DFT results

Formula & Symmetry & Case & Theory & Remark & Result \\
\hline
Ti$_{4}$MoIr$_{3}$ & P4/mmm, No. 123 & - & HSE12s & - & near-Fermi-level density of states (DOS, window half-width ≈ 0.2 eV) 0.663 states/eV per atom \\
NbTe$_{2}$ & R3m, No. 160 & - & LDA & - & near-Fermi-level density of states (DOS, window half-width ≈ 0.2 eV) 0.976 states/eV per atom; mean Fermi velocity ⟨v$_{F}$⟩ 2.483 10⁵ m/s \\
LaNiCuSi & P6$_{3}$mc, No. 186 & - & revTPSS & - & near-Fermi-level density of states (DOS, window half-width ≈ 0.2 eV) 0.655 states/eV per atom \\
CoRh$_{2}$Ni & I-4m2, No. 119 & - & LDA & - & near-Fermi-level density of states (DOS, window half-width ≈ 0.2 eV) 1.845 states/eV per atom; mean Fermi velocity ⟨v$_{F}$⟩ 2.346 10⁵ m/s; spin polarisation in the vicinity of the Fermi level -8.07 %; largest local spin magnetic moment μ$_{spin}$ 1.383 μ_B \\
In$_{2}$Sb$_{2}$S$_{3}$Te$_{3}$ & R-3m, No. 166 & lattice fixed to that of Bi$_{2}$Sb$_{2}$S$_{3}$Te$_{3}$ & optB88-vdW & doubtful & near-Fermi-level density of states (DOS, window half-width ≈ 0.2 eV) 0.259 states/eV per atom \\
Mg2AuCu & P4/mmm & - & optB88-vdW & - & near-Fermi-level density of states (DOS, window half-width ≈ 0.2 eV) 0.290 states/eV per atom; mean Fermi velocity ⟨v$_{F}$⟩ 11.34 10⁵ m/s \\
Ir$_{2}$MgAl & P4/mmm, No. 123 & - & HSE06 & - & near-Fermi-level density of states (DOS, window half-width ≈ 0.2 eV) 0.193 states/eV per atom; mean Fermi velocity ⟨v$_{F}$⟩ 11.26 10⁵ m/s; modulus of rigidity (Hill average) 122.2 GPa; E$_{Hill}$ 304.4 GPa; stiffness matrix element C11 368.6 GPa; stiffness matrix element C12 129.6 GPa \\
SbO$_{2}$At & Cmcm, No. 63 & ε$_{biax}$ = -2% in the (001) plane & rVV10 & - & near-Fermi-level density of states (DOS, window half-width ≈ 0.2 eV) 0.454 states/eV per atom; E$_{strain}$ 7.187 meV/atom; mean in-plane stress (negative in compression) -2.831 GPa \\
BaLuTe2 & P4/mmm & on the lattice of BaLaTe2 & PBEsol & - & near-Fermi-level density of states (DOS, window half-width ≈ 0.2 eV) 0.568 states/eV per atom; mean Fermi velocity ⟨v$_{F}$⟩ 5.505 10⁵ m/s; orientationally averaged unscreened plasma frequency 3.798 eV; unscreened plasma energy in the basal plane 3.816 eV; c-axis unscreened plasma energy 3.761 eV; ⟨ρλ⟩ (orientational average) 20.88 10⁻¹⁶ Ω m² \\
TaPt3 & Pm-3m & - & r2SCAN & - & near-Fermi-level density of states (DOS, window half-width ≈ 0.2 eV) 1.218 states/eV per atom; mean Fermi velocity ⟨v$_{F}$⟩ 2.633 10⁵ m/s \\
Au$_{3}$SF$_{2}$ & Immm, No. 71 & +1.6% axial strain in the [100] direction & r2SCAN+D3(BJ)-ATM & - & near-Fermi-level density of states (DOS, window half-width ≈ 0.2 eV) 0.220 states/eV per atom; E$_{strain}$ 0.903 meV/atom; uniaxial stress (tension positive) 1.101 GPa \\
Sr2Fe3O5 & Cmmm & - & PBEsol+U & - & near-Fermi-level density of states (DOS, window half-width ≈ 0.2 eV) 0.059 states/eV per atom; spin polarisation in the vicinity of the Fermi level 63.26 %; largest local spin magnetic moment μ$_{spin}$ 3.728 μ_B \\
Hf3Se & Cmcm & - & PBEsol & - & near-Fermi-level density of states (DOS, window half-width ≈ 0.2 eV) 0.593 states/eV per atom; modulus of rigidity (Hill average) 53.25 GPa; E$_{Hill}$ 140.8 GPa; polycrystalline Poisson's ratio ν (Hill average) 0.322; longitudinal sound speed in the polycrystalline material 3.932 km s⁻¹; polycrystalline transverse sound velocity 2.015 km s⁻¹ \\
BaCrF$_{6}$ & R-3m, No. 166 & - & r2SCAN+rVV10 & doubtful: the run may have ended in a false, metastable or unconverged electronic or spin state & near-Fermi-level density of states (DOS, window half-width ≈ 0.2 eV) 0.626 states/eV per atom \\
Ti$_{5}$Co & P4/mmm, No. 123 & - & AM05 & - & near-Fermi-level density of states (DOS, window half-width ≈ 0.2 eV) 1.248 states/eV per atom; largest local spin magnetic moment μ$_{spin}$ 0.000 μ_B \\
TaPt$_{8}$ & I4/mmm, No. 139 & - & optB88-vdW & - & near-Fermi-level density of states (DOS, window half-width ≈ 0.2 eV) 0.906 states/eV per atom \\
Mg2Y3Sc & P4/mmm & - & optB88-vdW & - & near-Fermi-level density of states (DOS, window half-width ≈ 0.2 eV) 1.543 states/eV per atom \\
Ta$_{2}$GaC MAX phase & P6$_{3}$/mmc, No. 194 & ε$_{biax}$ = +2.4% in the (0001) plane & r2SCAN+rVV10 & - & near-Fermi-level density of states (DOS, window half-width ≈ 0.2 eV) 0.399 states/eV per atom; E$_{strain}$ 15.17 meV/atom; mean in-plane stress (negative in compression) 6.808 GPa \\
Sn$_{7}$C & P-43m, No. 215 & +3% [001]/[110] shear strain & HSE06 & - & near-Fermi-level density of states (DOS, window half-width ≈ 0.2 eV) 0.178 states/eV per atom; E$_{strain}$ 2.667 meV/atom; shearing stress 0.996 GPa \\
HfVPtS$_{6}$ & P3m1, No. 156 & lattice fixed to that of HfNbPtS$_{6}$ & OFR2 & - & near-Fermi-level density of states (DOS, window half-width ≈ 0.2 eV) 0.296 states/eV per atom; spin polarisation in the vicinity of the Fermi level 74.73 %; largest local spin magnetic moment μ$_{spin}$ 1.226 μ_B \\
GaSb$_{3}$STe$_{5}$ & R3m, No. 160 & at a pressure of 4 GPa & TASK & - & near-Fermi-level density of states (DOS, window half-width ≈ 0.2 eV) 0.093 states/eV per atom \\
MgCoNi$_{2}$C & P4/mmm, No. 123 & - & r2SCAN & - & near-Fermi-level density of states (DOS, window half-width ≈ 0.2 eV) 0.634 states/eV per atom; modulus of rigidity (Hill average) 89.32 GPa; E$_{Hill}$ 232.9 GPa; stiffness matrix element C11 340.0 GPa; stiffness matrix element C12 121.8 GPa; stiffness matrix element C13 109.6 GPa \\
Sn$_{3}$Si$_{2}$C$_{3}$ & Fmm2, No. 42 & lattice fixed to that of Ge$_{3}$Si$_{2}$C$_{3}$ & LDA & - & near-Fermi-level density of states (DOS, window half-width ≈ 0.2 eV) 0.092 states/eV per atom \\
Fe2Co & Cmmm & - & HSE06 & - & near-Fermi-level density of states (DOS, window half-width ≈ 0.2 eV) 0.275 states/eV per atom; spin polarisation in the vicinity of the Fermi level -30.60 %; largest local spin magnetic moment μ$_{spin}$ 3.216 μ_B \\